According to r²SCAN, lutetium hafnate (Lu2Hf2O7) in C2/m, monoclinic has a formation energy per atom of -3.8 eV/atom.
At the r²SCAN level, Zn3NiSr6 in Immm, orthorhombic shows a D_calc of 3.85 g/cm³, an E_coh of 2.05 eV/atom and a total DOS at the Fermi energy of 0.84 per eV per atom.
According to r²SCAN, Bi2Mg2Ba in P-3m1, trigonal has a D_calc of 5.86 g/cm³. As measured, Bi2Mg2Ba (P-3m1) has a density of 5.95 g/cm³ (Al2CaSi2 type, X-ray density).
At the r²SCAN level, PtAgCsTe2 in P2/m, monoclinic shows a D_calc of 6.85 g/cm³ and an E_coh of 3.32 eV/atom.
According to r2SCAN with spin-orbit coupling in second variation, Co2SbTe in P-6m2, hexagonal has a r2SCAN orbital moment on the atom with the largest magnetic moment of 0.055 Bohr magnetons.
According to r²SCAN, IrRh3Gd2 in R-3m, rhombohedral has a D_calc of 12.67 g/cm³, a decomposition energy ΔE_d (compound minus competing phases) of -4 meV per atom, an E_coh of 6.01 eV/atom and a total DOS at the Fermi energy of 0.47 per eV per atom.
According to r2SCAN+rVV10, TlCoMn3O8 in R-3m has a largest local moment of 2.51 Bohr magnetons.
According to GGA-PBE, Pt5Sc3 in P4/mmm, tetragonal has a magnetic moment of 0.0 μB per atom.